formula	space group	case	method	remark	calculated width of the largest electronic gap close to EF [eV]	calculated ε(lowest unoccupied) − ε(highest occupied) [eV]	total spin moment per cell [Bohr magnetons]	maximum spin magnetic moment on a single atom [Bohr magnetons]
ordered Sc0.75Ga0.25N	C2/m	neutral gallium vacancy, 32-atom cell	M08-HX	doubtful: the moment doesn't fit the electron count, so bands are partly filled on this k-mesh	1.678	0.000	1.75	0.309